When Be₃S₂O₈Cl₂ (No. 122) is calculated with HSE06, the magnetic moment is 0.0 μB/atom.

When PbTe₂F₁₀ (No. 115) is calculated with r2SCAN, the formation energy per atom is -2.3 eV per atom.

When NbICl (P-1) is calculated with r2SCAN+rVV10, the ρ is 4.79 g/cm³, the signed distance to the hull of all other phases (positive above) is 172 meV atom⁻¹, the cohesive energy of the solid is 4.09 eV per atom and the DOS at E_F is 0.00 per eV per atom.

We ran r2SCAN+rVV10 on AlBaO₂I (No. 20) and found that its ρ is 4.94 g/cm³, its signed distance to the hull of all other phases (positive above) is 115 meV atom⁻¹ and its cohesive energy of the solid is 5.49 eV per atom.

When GaCu₂Te₂I (No. 119) is calculated with r2SCAN+rVV10, the compression modulus is 52 GPa.

When BeNa2F4 (Pnma) is measured, the density is 2.47 g/cm³. When BeNa₂F₄ (No. 164) is calculated with r2SCAN, the ρ is 2.66 g/cm³, the signed distance to the hull of all other phases (positive above) is 49 meV atom⁻¹ and the cohesive energy of the solid is 4.55 eV per atom.

When LiCuSe (P4/nmm) is calculated with HSE06, the formation energy per atom is -0.8 eV per atom.

When WRuKO₆ (No. 47) is calculated with r2SCAN, the formation energy per atom is -1.8 eV per atom.

When Na2Ca3V2F12 (Cm) is calculated with r2SCAN+U, the formation energy per atom is -3.6 eV per atom.

We ran r2SCAN on Ce2MgSn4Bi (I4/mmm) and found that its largest atomic magnetic moment is 0.96 μB, its J_s is 0.00 T, its abs(P(E_F)) is 0.0 % and its ferromagnetic stabilization energy relative to the lowest competing magnetic order is -4.9 meV per magnetic atom.

When IrRuMn (No. 123) is calculated with r2SCAN, the mean atomic volume is 14 Å3/atom.

We ran r2SCAN+U on MnAg₂F₆ (No. 162) (remark: the magnetic order is undecided) and found that its largest atomic magnetic moment is 2.63 μB, its J_s is 0.28 T and its ferromagnetic stabilization energy relative to the lowest competing magnetic order is 0.0 meV per magnetic atom.